Computed values

At the ωB97M-V//ωB97X-D3(BJ) level, gaseous Ni(CO) (name: carbonylnickel) shows an E(cation, optimized) − E(cation, neutral geometry) of -0.38 eV and a ΔE_relax (anion, neutral geometry → anion geometry) of -0.02 eV.

At the ωB97M-V//ωB97X-D3(BJ) level, gaseous InF(OH)2 (name: fluorodihydroxoindium) shows an E(cation, optimized) − E(cation, neutral geometry) of -1.08 eV and a ΔE_relax (anion, neutral geometry → anion geometry) of -0.99 eV.

According to ωB97M-V//ωB97X-D3(BJ), gaseous Mo(allyl)2 (name: bis(allyl)molybdenum) (remark: a ground state's spin is unsure) has an E(cation, optimized) − E(cation, neutral geometry) of -0.53 eV and a ΔE_relax (anion, neutral geometry → anion geometry) of -0.55 eV.

At the ωB97M-V//ωB97X-D3(BJ) level, gaseous CoCp(OH2) (name: aqua(cyclopentadienyl)cobalt) shows an E(cation, optimized) − E(cation, neutral geometry) of -0.17 eV and an energy of the rearranged anion minimum relative to the vertically formed anion of -1.20 eV.

According to ωB97M-V//ωB97X-D3(BJ), gaseous CF3OO (name: trifluoromethylperoxyl radical) has a ΔE for relaxation of the cation from the neutral geometry to a weakly bound fragment complex of -1.67 eV and a ΔE_relax (anion, neutral geometry → anion geometry) of -0.79 eV.

According to ωB97M-V//ωB97X-D3(BJ), gaseous Si(NMe2)3(NEtMe) (name: tris(dimethylamino)(ethylmethylamino)silane) has an E(cation, optimized) − E(cation, neutral geometry) of -0.52 eV.

At the ωB97M-V//ωB97X-D3(BJ) level, gaseous SnMe3(OH) (name: hydroxotrimethyltin) shows an E(cation, optimized) − E(cation, neutral geometry) of -0.78 eV.

According to ωB97M-V//ωB97X-D3(BJ), gaseous Rh(CO)4 (name: tetracarbonylrhodium) has an E(cation, optimized) − E(cation, neutral geometry) of -0.99 eV and a ΔE_relax (anion, neutral geometry → anion geometry) of -0.66 eV.

According to ωB97M-V//ωB97X-D3(BJ), gaseous SiHMe(OEt)2 (name: diethoxy(methyl)silane (DEMS)) has an E(cation, optimized) − E(cation, neutral geometry) of -0.68 eV.

According to ωB97M-V//ωB97X-D3(BJ), gaseous Fe(C4H6)(CO)2 (name: (butadiene)dicarbonyliron) (remark: a ground state's spin is unsure) has an E(cation, optimized) − E(cation, neutral geometry) of -0.76 eV.

According to ωB97M-V//ωB97X-D3(BJ), gaseous Fe(CO)4(CNMe) (name: tetracarbonyl(methyl isocyanide)iron) has an E(cation, optimized) − E(cation, neutral geometry) of -0.86 eV.

At the ωB97M-V//ωB97X-D3(BJ) level, gaseous Rh(SiH3)(CO)2 (name: dicarbonyl(silyl)rhodium) shows an E(cation, optimized) − E(cation, neutral geometry) of -0.31 eV and a ΔE_relax (anion, neutral geometry → anion geometry) of -0.24 eV.

According to ωB97M-V//ωB97X-D3(BJ), gaseous Al(iPr)2 (name: diisopropylaluminium) has an E(cation, optimized) − E(cation, neutral geometry) of -0.76 eV and a ΔE_relax (anion, neutral geometry → anion geometry) of -0.27 eV.

At the ωB97M-V//ωB97X-D3(BJ) level, gaseous TeS (name: tellurium monosulfide) shows an E(cation, optimized) − E(cation, neutral geometry) of -0.05 eV and a ΔE_relax (anion, neutral geometry → anion geometry) of -0.14 eV.

At the ωB97M-V//ωB97X-D3(BJ) level, gaseous CuCp2 (name: bis(cyclopentadienyl)copper) (remark: spin-contaminated) shows a cation energy change on optimisation from the neutral molecule's geometry (cation isomerises) of -1.16 eV.

At the ωB97M-V//ωB97X-D3(BJ) level, gaseous Ta(NtBu)F3 (name: (tert-butylimido)trifluorotantalum) shows an E(cation, optimized) − E(cation, neutral geometry) of -0.57 eV.

At the ωB97M-V//ωB97X-D3(BJ) level, gaseous SnH3(CF3) (name: trihydrido(trifluoromethyl)tin) shows an E(cation, optimized) − E(cation, neutral geometry) of -1.36 eV.

At the ωB97M-V//ωB97X-D3(BJ) level, gaseous GeH2(thf) (name: dihydrido(tetrahydrofuran)germanium) shows an E(cation, optimized) − E(cation, neutral geometry) of -0.83 eV.

According to ωB97M-V//ωB97X-D3(BJ), gaseous SiH(NEt2) (name: (diethylamido)hydridosilicon) has an E(cation, optimized) − E(cation, neutral geometry) of -0.46 eV.

According to ωB97M-V//ωB97X-D3(BJ), gaseous HfCpH (name: (cyclopentadienyl)hydridohafnium) (remark: a ground state's spin is unsure; spin-contaminated; a structure keeps a stray imaginary mode) has an E(cation, optimized) − E(cation, neutral geometry) of -0.38 eV and a ΔE_relax (anion, neutral geometry → anion geometry) of -0.02 eV.

At the ωB97M-V//ωB97X-D3(BJ) level, gaseous Pt(PF3)2 (name: bis(trifluorophosphine)platinum) shows an E(cation, optimized) − E(cation, neutral geometry) of -0.70 eV and a ΔE_relax (anion, neutral geometry → anion geometry) of -0.37 eV.

At the ωB97M-V//ωB97X-D3(BJ) level, gaseous Fe(O2CH) (name: (formato)iron) (remark: a ground state's spin is unsure) shows an E(cation, optimized) − E(cation, neutral geometry) of -0.24 eV and a ΔE_relax (anion, neutral geometry → anion geometry) of -0.11 eV.

At the ωB97M-V//ωB97X-D3(BJ) level, gaseous Nb(SiH3)Cl4 (name: tetrachloro(silyl)niobium) shows a cation energy change on optimisation from the neutral molecule's geometry (cation isomerises) of -2.14 eV and a ΔE_relax (anion, neutral geometry → anion geometry) of -0.44 eV.

According to ωB97M-V//ωB97X-D3(BJ), gaseous SiCl2Br2 (name: dibromodichlorosilane) has an E(cation, optimized) − E(cation, neutral geometry) of -0.59 eV.

According to ωB97M-V//ωB97X-D3(BJ), gaseous GaMe2(CF3) (name: dimethyl(trifluoromethyl)gallium) has an E(cation, optimized) − E(cation, neutral geometry) of -1.38 eV.

According to ωB97M-V//ωB97X-D3(BJ), gaseous HfH2F (name: fluorodihydridohafnium) (remark: a structure keeps a stray imaginary mode) has an E(cation, optimized) − E(cation, neutral geometry) of -0.56 eV and a ΔE_relax (anion, neutral geometry → anion geometry) of -0.04 eV.

According to ωB97M-V//ωB97X-D3(BJ), gaseous W(OH)2 (name: dihydroxotungsten) (remark: a ground state's spin is unsure) has an E(cation, optimized) − E(cation, neutral geometry) of -0.05 eV.

According to ωB97M-V//ωB97X-D3(BJ), gaseous ZnMe(OH) (name: hydroxo(methyl)zinc) has an E(cation, optimized) − E(cation, neutral geometry) of -0.48 eV.

According to ωB97M-V//ωB97X-D3(BJ), gaseous As(CF3)2 (name: bis(trifluoromethyl)arsenic) has a cation energy change on optimisation from the neutral molecule's geometry (cation isomerises) of -1.21 eV and a ΔE_relax (anion, neutral geometry → anion geometry) of -0.20 eV.

According to ωB97M-V//ωB97X-D3(BJ), gaseous As(SiH3)2 (name: bis(silyl)arsenic) has a cation energy change on optimisation from the neutral molecule's geometry (cation isomerises) of -0.83 eV and a ΔE_relax (anion, neutral geometry → anion geometry) of -0.21 eV.

At the ωB97M-V//ωB97X-D3(BJ) level, gaseous GaMe2 (name: dimethylgallium) shows an E(cation, optimized) − E(cation, neutral geometry) of -1.16 eV and a ΔE_relax (anion, neutral geometry → anion geometry) of -0.36 eV.

At the ωB97M-V//ωB97X-D3(BJ) level, gaseous ZnCl(hmds) (name: (bis(trimethylsilyl)amido)chlorozinc) shows an E(cation, optimized) − E(cation, neutral geometry) of -0.44 eV.